Simulation summary

An O atom (bonded to 1 Ga and 2 Zn; 3.61 Å from the defect) at an O vacancy (charge 0; the missing O was bonded to 3 In and 1 Zn; nearest metals In at 1.4 Å, In at 2.0 Å, In at 2.7 Å, Zn at 2.7 Å and Ga at 3.1 Å) in InGaZnO4 quenched into the amorphous state at 3 K ps⁻¹ was studied in LAK on r2SCAN geometries (remark: such values missed their lab check; a learned potential made the glass; it may ionize in a larger cell), where its ¹⁷O quadrupolar coupling constant C_Q equals 4.46 MHz.